First-principles data

| formula | method | remark | result |
|---|---|---|---|
| AlCl(a) → Al(a) + Cl(a) dissociation step on the Ru(0001) facet | harmonic transition-state theory on optB88-vdW//rev-vdW-DF2 | the same calculation in rev-vdW-DF2 missed its lab check on barriers | log10 of the rate constant of the forward reaction in s⁻¹ at 200 °C 5.7; log10 of the rate constant of the forward reaction in s⁻¹ at 300 °C 6.8; log10 of the rate constant of the forward reaction in s⁻¹ at 400 °C 7.6; 300 °C reverse rate constant per site at unit coverages, log10(k/s⁻¹) 9.4; log10 of the reactive sticking coefficient at 300 °C 0.0 |
| CCHCHCCCHO* + O* → CCHCHCCCO* + OH* on Mo(111) | harmonic transition-state theory on RPBE//rev-vdW-DF2 | - | log₁₀(k1/s⁻¹), forward step, per site with θ = 1 for each adsorbed reactant, T = 200 °C 2.2; log₁₀(k1/s⁻¹), forward step, per site with θ = 1 for each adsorbed reactant, T = 300 °C 4.1; log₁₀(k1/s⁻¹), forward step, per site with θ = 1 for each adsorbed reactant, T = 400 °C 5.5; 300 °C reverse rate constant per site at unit coverages, log10(k/s⁻¹) 4.1 |